{"formula": "PZT 50/50", "sg": "R3m", "case": "(0001)-plane biaxial strain: -0.5%", "xc": "DFT-PBE", "reciprocal of the direction-averaged inverse hole effective mass [m₀]": 0.686, "E(ε) − E(0) [meV/atom]": 0.561, "direction-averaged in-plane stress σip (positive for tension) [GPa]": -1.361}
{"formula": "GaIn₅P₆", "sg": "P3m1", "xc": "PET-OMat-S+D3(BJ) (machine-learned potential)", "VRH shear modulus G [GPa]": 31.70, "Hill-averaged Young's modulus [GPa]": 82.20, "single-crystal elastic constant C11 [GPa]": 115.3, "single-crystal elastic constant C12 [GPa]": 46.02, "single-crystal elastic constant C13 [GPa]": 38.30, "single-crystal elastic constant C33 [GPa]": 130.2}
{"formula": "Mg₄O₇Zn₃", "sg": "R3̄m", "xc": "DFT-PBEsol", "calculated smallest direct gap [eV]": 1.929}
{"formula": "GaPO4", "sg": "I-4", "case": "+1.2% uniaxial strain along [110]", "xc": "DFT (r2SCAN)", "cell parameter along the c axis [Å]": 7.394, "density [g/cm³]": 3.023, "mean nearest-neighbour distance [Å]": 1.580, "minimum distance from P to its nearest neighbors [Å]": 1.531, "longest center-to-vertex distance in the P coordination polyhedron [Å]": 1.531, "mean strain normal to the load axis [%]": -0.166, "measured": "unstrained GaPO4 (α-quartz homeotype, P3121): density 3.57 g/cm³ (single crystal, 298 K)"}
{"formula": "NiPt₂Re", "sg": "P4/mmm", "xc": "PET-OMat-S (machine-learned potential)", "ΔHf [eV atom⁻¹]": 0.10}
{"formula": "cubic SZO", "xc": "DFT-PBEsol", "remark": "doubtful: it includes the strain energy of another functional's geometry", "ΔHf [eV atom⁻¹]": -3.33, "measured": "SrZrO3 (Pnma): formation enthalpy -1767.3 kJ/mol (298 K)"}
{"formula": "IrRu₂Si₄Ti", "sg": "Pm", "xc": "rSCAN", "density of states within about 0.2 eV of the Fermi energy [states/eV per atom]": 0.386}
{"formula": "Ba₂NbO₆Sc", "sg": "Pmm2", "xc": "LDA (VWN)", "calculated band gap [eV]": 1.20}